Computed values

[r2SCAN] MgCu4P2 (#166): nearest neighbours (Cu–P) = 2.30 Å, nearest neighbours (Mg–P) = 2.83 Å
[r2SCAN] ScTiRuIr (#216): nearest neighbours (Sc–Ir) = 2.72 Å, nearest neighbours (Sc–Ru) = 2.72 Å, nearest neighbours (Ti–Ru) = 2.72 Å
[r2SCAN] NiAuIn2 (#164): plasma frequency = 7.06 eV, rms Fermi velocity = 9.75 ×10⁵ m/s, resistivity times mean free path = 9.85 ×10⁻¹⁶ Ω m², lowest plasma frequency = 5.44 eV, highest plasma frequency = 7.74 eV, resistivity times mean free path along best axis = 8.33 ×10⁻¹⁶ Ω m²
[r2SCAN+rVV10] ZnC4N4H2S6 (#60): nearest neighbours (N–H) = 1.02 Å, nearest neighbours (C–N) = 1.31 Å, nearest neighbours (C–S) = 1.70 Å, nearest neighbours (Zn–S) = 2.32 Å
[r2SCAN] ErPdZn (#189): colour CIELAB (L*) = 78, colour CIELAB (a*) = 8, colour CIELAB (b*) = 6, colour CIELAB (C*) = 10
[r2SCAN] CrMnIr2 (#123): site moments (Cr) = -2.73 μB, site moments (Mn) = 3.31 μB
[r2SCAN] Ba3Bi2PaO9 (P-3m1): volume = 17.5 Å³ per atom
[r2SCAN+U] Ni2PaRuO8 (#65): magnetic moment = 0.25 μB per atom
[HSE06] Hf2PdSi2 (#12): calculated band gap = 0.00 eV
[r2SCAN] Hf3Zr3CrBi2 (P-62m): mean Bader charge (Hf) = 0.70 e, mean Bader charge (Zr) = 1.03 e, mean Bader charge (Cr) = -1.80 e, mean Bader charge (Bi) = -1.70 e
[r2SCAN+rVV10] La4NSe2S (#10): shear modulus = 46.9 GPa, Young's modulus = 119 GPa, Poisson ratio = 0.27, density = 6.34 g/cm³, hydrostatic bulk modulus = 86.5 GPa, universal anisotropy index = 1.2
[r2SCAN] Sr3ZrTi2O9 (C2/m): mean Bader charge (Sr) = 1.62 e, mean Bader charge (Zr) = 2.62 e, mean Bader charge (Ti) = 2.35 e, mean Bader charge (O) = -1.35 e
[r2SCAN+rVV10] cotunnite (PbCl2) (Pnma): electrons per atom (filled shells, Pb 6s) = 2.0, band centre from the valence band top (filled shells, Pb 6s) = -5.63 eV, electrons per atom (filled shells, Pb 6p) = 1.2, electrons per atom (filled shells, Cl 3p) = 5.5, band centre from the valence band top (filled shells, Cl 3p) = -1.48 eV
[r2SCAN+U] YCu3Ni4O12 (#204) (remark: metallic, and in good metals electrons carry most of the heat): bulk over shear modulus = 2.18, longitudinal sound speed = 7.30 km/s, transverse sound speed = 3.89 km/s, mean sound speed = 4.35 km/s, Debye temperature = 616 K, minimum lattice thermal conductivity = 1.9 W/(m K)
[r2SCAN+rVV10] SrPdBi (#187): mean Bader basin volume (Sr) = 19.6 Å³, mean Bader basin volume (Pd) = 27.9 Å³, mean Bader basin volume (Bi) = 34.7 Å³
[r2SCAN] Ni5Ga2Si (I4/mmm): interband ε2 (3 eV) = 8.2, interband ε2 (5 eV) = 11